Computed values

We ran ωB97M-V//ωB97X-D3(BJ) on gas-phase ligand exchange between Mo(CH3)Cl4 and Al(CH3)3 to form Mo(CH3)2Cl3 and Al(CH3)2Cl (remark: not checked against measurements) and found that its ΔH_rxn at 298 K is -91.0 kJ/mol, its Gibbs free energy of reaction at 100 °C and 1 bar is -89.1 kJ/mol, its Gibbs free energy of reaction at 200 °C and 1 bar is -89.2 kJ/mol, its Gibbs free energy of reaction at 300 °C and 1 bar is -89.5 kJ/mol and its Gibbs free energy of reaction at 400 °C and 1 bar is -89.8 kJ/mol.

When one impact of a neutral 25 eV Kr atom on Si(100)-(2×1):Cl with one Cl per dimer Si atom (incident along the normal, aimed at a point 0.1 Å from the highest Si atom, on a line that passes 0.75 Å from Cl 1.9 Å above the top and 0.10 Å from Si at the top, slab at 0 K, depths below the host's highest atom, negative above it) is calculated with r2SCAN molecular dynamics (remark: one trajectory, not a mean), the distance from the projectile to the nearest atom at 1.3 fs is 3.83 Å, the distance from the projectile to the nearest atom at 9.8 fs is 3.20 Å, the distance from the projectile to the nearest atom at 18.5 fs is 2.58 Å, the distance from the projectile to the nearest atom at 27.4 fs is 2.06 Å, the distance from the projectile to the nearest atom at 33.6 fs is 1.92 Å and the distance from the projectile to the nearest atom at 40.3 fs is 2.08 Å.